Computed values

When the reaction Ni(acac)* + H* → Ni* + Hacac* on Al-terminated NiAl(100) (Hacac: acetylacetone (enol), acac: acetylacetonate) is calculated with rev-vdW-DF2 (remark: this method missed its lab check; the saddle is only one stage's, and another may be higher; DFT didn't follow the whole path; an earlier saddle may be higher), the activation energy relative to the separately adsorbed reactants is 1.83 eV.

When the H3PO4-assisted Si(NH2)3-NHSiH3 + H2O reaction (aqueous Si–N cleavage, silicon nitride cluster model) (1 M etchant, 3 more waters treated explicitly, associative channel, distinct from the lowest-lying path found) is calculated with ωB97M-V/SMD//B3LYP-D4 (remark: this method missed its lab check; ωB97M-V's Si-N barriers are far below those from measured etch rates), the largest free energy barrier at 25 °C measured from the reactants or any preceding minimum is 35.9 kJ mol⁻¹.